Calculated properties

Task: estimate the transition-state theory on ωB97M-V//r²SCAN+rVV10 result for the reaction O-H* + Hf(NMe2)4 → O-Hf(NMe2)3* + HNMe2 (Hf(NMe2)4 = tetrakis(dimethylamido)hafnium) at a full inhibitor layer of 1-octanethiol (bound by OctSH + OH* → C8H17S* + H2O; 4.2 per nm²) on amorphous HfO2 with 6.7 OH/nm² (1.19 nm² cell, gas at 10 Pa) (remark: not checked against measurements; from a constrained structure, not a true saddle; one patch of a glass that a learned potential made; the final products' energy is unknown; with estimated vibrations).
Answer: log10 of the site-normalised net rate (s⁻¹) at 150 °C, parallel reactions not considered -56.1, log10 of the site-normalised net rate (s⁻¹) at 250 °C, parallel reactions not considered -46.5 and log10 of the site-normalised net rate (s⁻¹) at 350 °C, parallel reactions not considered -39.8

Q: What does transition-state theory on rev-vdW-DF2//r²SCAN+rVV10 give for the reaction [C6H6N]* + SiH3(NSi2H6) → NSi2H6* + [C6H6N]SiH3 at a full inhibitor layer of aniline (bound by aniline → C6H6N* + ½ H2; 4.5 per nm²) on clean (100) surface of TiN (1.78 nm² cell, gas at 10 Pa) (remark: not checked against measurements; a higher saddle may lie on the way; from a constrained structure, not a true saddle; its electronic state is in doubt; other bonds change too; the top may be a constrained point on the way into the layer; with estimated vibrations)?
A: The log10 k_fwd (k_fwd in s⁻¹, adsorbed reactant) at 250 °C is -19.6.